Q: What does LDA give for InMo (Pm-3m) (remark: doubtful: it includes the strain energy of another functional's geometry)?
A: The enthalpy of mixing ΔH_mix with respect to pure Im-3m molybdenum and Im-3m indium is 509.7 meV/atom.